chromium-doped Hf₀.₅Zr₀.₅O₂ in the polar Pca2_1 phase, Cr on 6.25% of cation sites with compensating V_O on 1.56% of O sites (σ = 0, single SQS configuration, Hf₁₅Zr₁₅Cr₂O₆₃) was studied in r2SCAN+rVV10, where its density equals 8.042 g/cm³ and its effective polar phonon frequency equals 312 cm-1. the elementary step CH₃CCH₂* + * → CH₃CCH* + H* on C54-TiSi₂(111) with Si termination was studied in rev-vdW-DF2 (remark: this method missed its lab check), where its activation barrier from the adsorbed reactant equals 0.63 eV.